Simulation summary

amorphous phase of In-Ga-Zn-O with 2:3:1 cation stoichiometry, O atom (bonded to 1 In, 1 Ga and 2 Zn at 1.97 to 2.28 Å), sample 6, generated by quenching, no defect introduced by r2SCAN with semicore states (remark: such values missed their lab check; a learned potential made the glass) → ¹⁷O quadrupole coupling constant (C_Q) -2.93 MHz
amorphous indium zinc oxide with an atomic In:Zn ratio of 2:1, O atom (bonded to 3 In and 1 Zn; 3.32 Å from the defect) at interstitial H (charge +1; as a hydroxyl; nearest metals In at 2.6 Å, In at 2.6 Å, In at 2.6 Å, In at 2.7 Å and Zn at 2.8 Å) by r2SCAN (remark: such values missed their lab check; a learned potential made the glass; includes a lasting rearrangement of the glass) → ¹⁷O quadrupole coupling constant (C_Q) -2.25 MHz, quadrupolar asymmetry parameter η_Q 0.68
amorphous indium gallium oxide with an atomic In:Ga ratio of 1:1, O atom (bonded to 2 In and 1 Ga; 3.84 Å from the defect) at an O vacancy holding two H (charge +2; as one H on metal and a hydroxyl; the missing O was bonded to 2 In and 2 Ga; nearest metals Ga at 2.0 Å, In at 2.3 Å, Ga at 2.3 Å, In at 3.0 Å and In at 3.3 Å) by LAK on r2SCAN geometries (remark: such values missed their lab check; a learned potential made the glass) → ¹⁷O quadrupole coupling constant (C_Q) 4.58 MHz
amorphous phase of In-Ga-Zn-O with 4:1:1 cation stoichiometry, O atom (of a hydroxyl; neighbours In at 2.23 Å (which has 5 O), In at 2.24 Å (6 O), In at 2.27 Å (6 O); H at 0.987 Å; 0.99 Å from the defect) at two interstitial H from a split H2 (charge 0; as one H on metal and a hydroxyl; the metals nearest to either H are In at 1.8 Å, In at 2.6 Å, In at 2.6 Å, In at 2.6 Å and In at 2.7 Å) by r2SCAN (remark: such values missed their lab check; a learned potential made the glass) → ¹⁷O quadrupole coupling constant (C_Q) -4.67 MHz, quadrupolar asymmetry parameter η_Q 0.59
amorphous indium gallium oxide with an atomic In:Ga ratio of 1:5, O atom (bonded to 1 In and 2 Ga; 2.69 Å from the defect) at an O vacancy holding one H (charge -1; as H on metal; the missing O was bonded to 1 In and 2 Ga; nearest metals Ga at 1.6 Å, Ga at 2.0 Å, In at 2.2 Å, Ga at 3.3 Å and Ga at 3.3 Å) by LAK on r2SCAN geometries (remark: such values missed their lab check; a learned potential made the glass; metals trap two of the electrons, and in HSE06 such forms are almost never as stable as charge +1) → ¹⁷O quadrupole coupling constant (C_Q) 3.70 MHz
amorphous gallium zinc oxide with an atomic Ga:Zn ratio of 5:1, O atom (bonded to 3 Ga; 3.02 Å from the defect) at an O vacancy with two H 2.7 and 4.2 Å away (charge +2; as one H on metal and a hydroxyl; the missing O was bonded to 3 Ga; the metals nearest to the vacant site are Ga at 2.0 Å, Ga at 2.1 Å, Ga at 2.4 Å, Ga at 2.8 Å and Ga at 3.4 Å) by r2SCAN (remark: such values missed their lab check; a learned potential made the glass) → ¹⁷O quadrupole coupling constant (C_Q) 4.38 MHz, quadrupolar asymmetry parameter η_Q 0.35
amorphous indium zinc oxide with an atomic In:Zn ratio of 1:5, O atom (bonded to 1 In and 3 Zn; 2.59 Å from the defect) at interstitial H (charge -1; as H on metal; nearest metals Zn at 1.7 Å, In at 1.9 Å, In at 2.8 Å, Zn at 2.8 Å and Zn at 2.9 Å) by r2SCAN (remark: such values missed their lab check; a learned potential made the glass; usually not the lowest form at this charge; the sign means little, as η is near 1) → ¹⁷O quadrupole coupling constant (C_Q) 3.06 MHz, quadrupolar asymmetry parameter η_Q 1
amorphous phase of In-Ga-Zn-O with 2:1:3 cation stoichiometry, O atom (bonded to 1 In, 1 Ga and 1 Zn; 3.96 Å from the defect) at interstitial H (charge +1; as a hydroxyl; nearest metals Zn at 2.4 Å, Zn at 2.5 Å, Zn at 2.6 Å, Ga at 2.9 Å and Zn at 3.2 Å) by LAK on r2SCAN geometries (remark: such values missed their lab check; a learned potential made the glass; includes a lasting rearrangement of the glass) → ¹⁷O quadrupole coupling constant (C_Q) 5.58 MHz
amorphous phase of In-Ga-Zn-O with 1:2:1 cation stoichiometry, O atom (bonded to 2 Ga and 2 Zn at 1.93 to 2.16 Å), sample 5, generated by quenching, no defect introduced by r2SCAN with semicore states (remark: such values missed their lab check; a learned potential made the glass) → ¹⁷O quadrupole coupling constant (C_Q) -1.13 MHz
amorphous In-Ga-Zn oxide (In:Ga:Zn = 3:2:1), O atom (bonded to 2 In and 1 Zn; 2.82 Å from the defect) at an O vacancy (charge 0; the missing O was bonded to 1 In, 1 Ga and 1 Zn; nearest metals Zn at 1.5 Å, Ga at 1.7 Å, In at 2.5 Å, In at 3.1 Å and Ga at 3.4 Å) by HSE06 on r2SCAN geometries (remark: such values missed their lab check; a learned potential made the glass) → ¹⁷O quadrupole coupling constant (C_Q) 4.24 MHz
amorphous indium gallium oxide with an atomic In:Ga ratio of 2:1, O atom (bonded to 2 In and 1 Ga at 1.87 to 2.23 Å), sample 7, generated by quenching, no defect introduced by r2SCAN with semicore states (remark: such values missed their lab check; a learned potential made the glass) → ¹⁷O quadrupole coupling constant (C_Q) 4.70 MHz
amorphous indium zinc oxide with an atomic In:Zn ratio of 1:2, O atom (of a hydroxyl; neighbours Zn at 1.99 Å (which has 4 O), Zn at 2.14 Å (5 O), In at 2.39 Å (6 O); H at 0.975 Å; 0.97 Å from the defect) at interstitial H (charge -1; as a hydroxyl; nearest metals Zn at 2.4 Å, In at 2.5 Å, Zn at 2.6 Å, In at 2.7 Å and Zn at 2.7 Å) by LAK on r2SCAN geometries (remark: such values missed their lab check; a learned potential made the glass; it may ionize in a larger cell; metals trap two of the electrons, and in HSE06 such forms are almost never as stable as charge +1) → ¹⁷O quadrupole coupling constant (C_Q) -6.76 MHz, quadrupolar asymmetry parameter η_Q 0.15